CaLa$_{2}$Mg (P4/mmm, No. 123) by r²SCAN => resistivity–mean free path product in the basal plane 30.52 10⁻¹⁶ Ω m², c-axis resistivity–mean free path product 28.91 10⁻¹⁶ Ω m²
Ti$_{2}$ZnGa$_{3}$ (R$\bar{3}$m, No. 166) by PBEsol => resistivity–mean free path product in the basal plane 21.09 10⁻¹⁶ Ω m², c-axis resistivity–mean free path product 23.85 10⁻¹⁶ Ω m², Poisson's ratio from the Hill-averaged bulk and shear moduli 0.213, isotropic aggregate V$_{P}$ 5.949 km/s, isotropic aggregate V$_{S}$ 3.594 km/s, Debye temperature Θ$_{D}$ from the average sound velocity 481.2 K
iridium palladium nickel germanide IrPdNi2Ge2 (P4mm) by PBEsol => resistivity–mean free path product in the basal plane 15.91 10⁻¹⁶ Ω m², c-axis resistivity–mean free path product 19.51 10⁻¹⁶ Ω m², Poisson's ratio from the Hill-averaged bulk and shear moduli 0.377, isotropic aggregate V$_{P}$ 4.955 km/s, isotropic aggregate V$_{S}$ 2.199 km/s, Debye temperature Θ$_{D}$ from the average sound velocity 313.6 K
TiAgZnCd (P4mm) by r²SCAN => resistivity–mean free path product in the basal plane 9.442 10⁻¹⁶ Ω m², c-axis resistivity–mean free path product 16.70 10⁻¹⁶ Ω m²